DFT results

Crystal & Space group & Case & Functional & Result \\
\hline
SrSbSeIF & P4/nmm & - & r²SCAN & least plasma energy over polarisations 0.01 eV; share of sunlight that a flat surface absorbs 37 %; plasmonic quality −ε1/ε2 at 1064 nm 3.95; reflectance at 1064 nm 72 %; contrast of the reflectance between polarisations at 1064 nm 68 points \\
SnCd$_6$Sc$_2$C & R$\bar{3}$m & wavelength: 600, thickness: 10 & GGA-PBEsol & least plasma energy over polarisations 1.90 eV; ratio of the second-greatest to the greatest of the three principal plasma energies 1; reflectance at 600 nm 87 %; plasmonic quality −ε1/ε2 at 600 nm 2.17; lightness L* 94; redness a* 0.00 \\
ThKSe$_4$ & Pmmm & wavelength: 420, thickness: 10 & r²SCAN+rVV10 & least plasma energy over polarisations 0.22 eV; width of the clear window above the lowest plasmon 0.00 eV; reflectance at 420 nm 37 %; plasmonic quality −ε1/ε2 at 420 nm 0.00; lightness L* 70; redness a* -1 \\
Cu$_{42}$Ba$_5$P$_{10}$ & P4/mmm & wavelength: 800, thickness: 10 & r²SCAN & least plasma energy over polarisations 2.24 eV; ratio of the second-greatest to the greatest of the three principal plasma energies 1; reflectance at 800 nm 83 %; plasmonic quality −ε1/ε2 at 800 nm 2.66; lightness L* 73; redness a* 5 \\
Pd$_2$MgNaSb$_2$ & P$\bar{4}$m2 & - & r²SCAN & least plasma energy over polarisations 5.61 eV; share of sunlight that a flat surface absorbs 29 %; plasmonic quality −ε1/ε2 at 633 nm 3.40; reflectance at 633 nm 83 %; transmittance of daylight through a film 10 nm thick 81 % \\
Hf$_2$Sc$_2$N$_2$S$_3$ & R$\bar{3}$m & wavelength: 633, thickness: 10 & r²SCAN & least plasma energy over polarisations 0.63 eV; ratio of the second-greatest to the greatest of the three principal plasma energies 1; reflectance at 633 nm 29 %; plasmonic quality −ε1/ε2 at 633 nm 0.00; lightness L* 58; redness a* 0.00 \\
Y$_2$NH$_2$ & P$\bar{3}$m1 & wavelength: 633, thickness: 10 & GGA-PBE & least plasma energy over polarisations 3.50 eV; reflectance at 633 nm 26 %; plasmonic quality −ε1/ε2 at 633 nm 0.00; lightness L* 56; redness a* 7; yellowness b* -9 \\
C54 TiSi$_2$ & Fddd & wavelength: 633, thickness: 10 & GGA-PBEsol & least plasma energy over polarisations 4.91 eV; ratio of the second-greatest to the greatest of the three principal plasma energies 0.99; reflectance at 633 nm 50 %; plasmonic quality −ε1/ε2 at 633 nm 0.00; lightness L* 76; redness a* 0.00 \\